First-principles data

product complex of the gas-phase ligand exchange Ta((CH3)3CN)(N(CH3)2)3 + AlH(CH3)2 → TaH((CH3)3CN)(N(CH3)2)2 + Al(N(CH3)2)(CH3)2, spin singlet | ωB97X-D3(BJ) | r(Ta–N) of the scissile bond: 2.25 Å | MBO(Ta–N) for the bond broken during the reaction: 0.55 | r(Al–H) of the scissile bond: 4.21 Å | MBO(Al–H) for the bond broken during the reaction: 0.00 | r(Ta–H) for the bond made in the reaction: 1.82 Å | Mayer bond order of the Ta–H bond formed in the reaction: 0.98
the gas-phase protolysis Ta(CH3)(NH2)2Cl2 + NH3 → Ta(NH2)3Cl2 + CH4 | ωB97X-D3(BJ) | Ta–N internuclear separation for the new bond in the first-listed product: 1.99 Å | BO_Mayer(Ta–N) of the new bond in product 1: 1.22 | q_Hirshfeld(Ta) in product 1: 0.71 e | distance between the newly bonded H and C atoms in the second product: 1.10 Å | Mayer bond index for the H-C bond formed in the second product: 1.00